Simulation summary

1. delta-germanium(IV) sulfide, neutral vacancy on the S sublattice, Wyckoff site 32g, x = 0.03, y = 0.01, z = 0.88, sulfur-rich environment: r²SCAN+rVV10 unrelaxed formation energy 2.07 eV, change of net moment 0.0 μB
2. wurtzite-stannite CdCu2Se4Si, Si-on-Cu antisite: r²SCAN with HSE06 band edges (remark: further charges may be stable) transition level above valence band (+3/+1) 0.28 eV, transition level below conduction band (+3/+1) 1.29 eV, transition level above valence band (+1/0) 1.45 eV, transition level below conduction band (+1/0) 0.12 eV
3. BaMgO8Si2Sr2 (P-3m1), Eu atom occupying a Sr lattice site: r²SCAN with HSE06 band edges (remark: Its formation energy is below zero at every Fermi level, so either the crystal takes up this defect in bulk, or a competing phase that would limit it isn't listed) emission width at 300 K (electron capture at charge +1) 0.65 eV
4. ZrCuSiAs-type AsLaOZn, Zr atom occupying a La lattice site: DD-RSH-CAM transition level above valence band (+1/0) 1.43 eV, transition level below conduction band (+1/0) 0.13 eV
5. AgGaSe4Zn2 (I-42m), Si atom occupying a Ga lattice site: r²SCAN with HSE06 band edges transition level above valence band (+1/0) 1.82 eV, transition level below conduction band (+1/0) 0.02 eV
6. aluminum nitride (AlN), complex of a Be atom occupying an Al lattice site and a vacancy on the Al sublattice: PBE0 (remark: Be_Al–v_Al(-4) may not be converged; Be_Al–v_Al can rearrange into a lower defect; v_Al can rearrange into a lower defect) binding energy (positive if they attract) (Be_Al(-1) + v_Al(-3) → Be_Al–v_Al(-4)) -1.45 eV
7. silicon (Si), complex of substitutional In and substitutional Se: HSE06 hybrid DFT transition level above valence band (+1/0) 0.94 eV, transition level below conduction band (+1/0) 0.21 eV
8. Bi3S6Sb (P2_1/m), (10-2) surface plane, terminated by S over SbS, from the bulk band edges: HSE06 hybrid DFT electron affinity 4.49 eV
9. Co2Ge3Ho3 (Cmcm), (010) surface plane, terminated by 2 Ho over 2 Ge: r2SCAN meta-GGA surface energy 1.04 J/m2
10. Bi4Hf3Ni4 (I-42m), C atom occupying a Bi lattice site, 4e site at (0, 0, 0.27), most favorable growth conditions for the defect: r²SCAN with HSE06 band edges formation energy with Fermi level at valence band top (charge +3) 6.28 eV, formation energy with Fermi level at valence band top (charge +2) 5.87 eV, formation energy with Fermi level at valence band top (charge +1) 5.55 eV, formation energy with Fermi level at valence band top (charge 0) 5.84 eV, formation energy with Fermi level at valence band top (charge -1) 6.40 eV
11. tricopper silicide (Cu3Si) (I4/mmm), (114) surface plane, terminated by Cu3Si over Cu3Si: r2SCAN meta-GGA tensile surface stress averaged over directions 3.6 N/m
12. 2H-molybdenum disulphide (P6_3/mmc), complex of a W atom occupying a Mo lattice site and a vacancy on the Mo sublattice: HSE06 hybrid DFT (remark: W_Mo–v_Mo(-3) may not be converged; v_Mo(-3) may not be converged) binding energy (positive if they attract) (Fermi level at the conduction band's bottom) 0.09 eV